* Cs₂CaMnBr₆ (cesium calcium manganese bromide) in #164: r²SCAN+U+rVV10 mean spins with what they induce (Mn) 5 μB
* Mn₅Ir intermetallic in #12: r2SCAN elastic constant (C11) 183 GPa, elastic constant (C12) 92.0 GPa, elastic constant (C13) 24.1 GPa, elastic constant (C22) 152 GPa, elastic constant (C23) 89.8 GPa, elastic constant (C33) 203 GPa
* RbLiWO₄ (rubidium lithium tungsten oxide) in #9: r2SCAN cohesive energy with spin-orbit coupling 5.44 eV/atom
* TiPdZn intermetallic in #129: r2SCAN interband ε2 (0.5 eV) 41, interband ε2 (0.75 eV) 35, interband ε2 (1 eV) 28, interband ε2 (1.25 eV) 27, interband ε2 (1.5 eV) 24, interband ε2 (2 eV) 32